{"formula": "Hf3N8Pb3", "sg": "Imm2, no. 44", "xc": "PBE", "calculated bandgap [eV]": 0.00}
{"formula": "Cr2MoN2Nb", "sg": "P4mm, no. 99", "xc": "r²SCAN", "remark": "doubtful: it includes the strain energy of another functional's geometry", "formation energy from the elements [eV per atom]": -0.54}
{"formula": "AlInN2Ti4", "sg": "P-6m2, no. 187", "case": "biaxial ε_∥ = +2.4%, (11-20) plane", "xc": "PBEsol", "volume per atom [Å³ per atom]": 13.9}
{"formula": "Ag2CuSn", "sg": "P21/m", "case": "+2% biaxial strain in the (001) plane", "xc": "PBE", "electronic DOS in a window of about ±0.2 eV centered on the Fermi energy [states/eV per atom]": 0.253}